* YPdAl5 (P4/mmm), neutral Pd vacancy, 28-atom cell, from the pure elements: LDA (remark: doubtful: it includes the strain energy of another functional's geometry) energy of formation 3.37 eV
* wurtzite aluminum phosphide(11-20), 7.7-Å-thick slab: HSE06@PBE theoretical minimum direct band gap 2.729 eV [measured: bulk AlP (F-43m): smallest direct gap = 3.62 eV]
* Y5BSe4 (I4/m), neutral Se antisite on the B site, pure-element reservoirs, 40-atom supercell: GGA-PBEsol (remark: doubtful) energy of formation -2.92 eV
* dinickel silicide (Ni2Si) (P4/nmm), (100)-oriented surface, 8.5-Å-thick slab: MS1 (remark: doubtful: it includes the strain energy of another functional's geometry) E_surf 2.07 J/m2
* ZrSrBa5O8 (Immm): GW (G0W0 from HSE06) theoretical band gap 4.47 eV
* VMnMgP2O8F2 (P-1), neutral O monovacancy (site 4 of 4), 30-atom supercell: r²SCAN total magnetic moment per cell 12 μB, maximum local spin moment 3.958 μB
* Ga4In3P3As4 (R3m), Ge substitutional on In (next to 4 As), 1-in-9 replacement: r²SCAN unit-cell edge length a 4.073 Å, c lattice constant 70.03 Å, average distance from the dopant site to its 4 nearest neighbors 2.460 Å, change in average atomic volume -0.343 %
* Pb2STe(001) (C2/m), 14.3-Å-thick slab: GGA-PBEsol VBM depth below vacuum 4.09 eV